{"compound": "TlAu3O6", "space_group": "No. 12", "system": "Tl_i^{0}, 30-atom cell, chemical potentials of the pure elements", "method": "rVV10", "energy of formation [eV]": 2.15}
{"compound": "MgCrF6", "space_group": "P312", "system": "neutral F interstitial, 24-atom cell", "method": "DFT-PBEsol", "electronic density of states near the Fermi level (within about 0.4 eV) [states/eV per atom]": 0.459, "near-EF spin polarization [%]": 99.91, "total spin magnetic moment of the cell [μ_B]": 5, "highest spin moment of any atom [μ_B]": 1.504}
{"compound": "Ti2VSn", "system": "(110) thin film, thickness ≈ 12 Å, indices referred to the ordered cell, Si substituted for the outermost Sn", "method": "BEEF-vdW", "remark": "doubtful: the cells may be in different spin or electronic states, so their differences needn't come from the stated change", "vacuum work function [eV]": 4.31}
{"compound": "IrRh4", "space_group": "R-3m", "method": "PET-OMAD-S (machine-learned potential)", "lowest Γ-point phonon frequency excluding acoustic modes (imaginary reported as negative) [cm-1]": 84.84}
{"compound": "ZrMn6AlSn5", "space_group": "No. 187", "method": "SevenNet-0 (machine-learned potential)", "formation energy [eV/atom]": -0.16}
{"compound": "K3Au3As2", "space_group": "R-3m", "method": "PET-OMat-S (machine-learned potential)", "C44 [GPa]": 7.45, "νH": 0.377, "longitudinal sound velocity vl (polycrystalline) [km s⁻¹]": 2.080, "shear sound speed (polycrystalline) [km s⁻¹]": 0.924, "Debye temperature ΘD from the average sound velocity [K]": 100.8}
{"compound": "MgWPd6", "space_group": "P4/mmm", "system": "neutral Mg-on-W antisite, 32-atom cell", "method": "r2SCAN-L", "electronic density of states near the Fermi level (within about 0.4 eV) [states/eV per atom]": 0.566}
{"compound": "Sc2ZnAl3", "space_group": "No. 25", "system": "Li_Zn, Li doping level: 12.5%", "method": "DFT (r2SCAN)", "a-axis length [Å]": 3.193, "lattice constant b [Å]": 4.424, "length of lattice vector c [Å]": 7.649, "mean dopant-site bond length (CN = 3) [Å]": 2.528, "ΔV/V (per-atom volumes) [%]": 0.382}
{"compound": "Sc4IrBi2(101)", "space_group": "No. 140", "system": "film 12.3 angstroms in thickness", "method": "DFT (LDA)", "remark": "doubtful: it includes the strain energy of another functional's geometry", "specific surface energy [J m-2]": 1.34}
{"compound": "Sc3C2Sb", "space_group": "P63/mmc", "system": "Hf substituting for Sc (3-fold site), 1 in 18", "method": "DFT (r2SCAN)", "remark": "doubtful: the cells may differ in a second way, such as a distortion that only some of them made, so their differences needn't come from the stated change", "electronic density of states near the Fermi level (within about 0.4 eV) [states/eV per atom]": 0.358}
{"compound": "Ti4FeZn", "space_group": "No. 123", "method": "HISS", "calculated band-gap energy [eV]": 0.00}
{"compound": "In3Ga2N5", "space_group": "I-4m2", "method": "DFT (r2SCAN)", "a-axis length [Å]": 3.378, "length of lattice vector c [Å]": 24.16}